We ran r2SCAN on HfTiN2 in P4/mmm and found that its strain at the best match to diamond(001) that keeps its symmetry is 14.3 %, its smallest cell that fits diamond(001) within 2% is 95 Å², its strain at the best simple match to diamond(001) that keeps its symmetry is 14.3 % and its strain at the best simple match to diamond(001) is 14.3 %.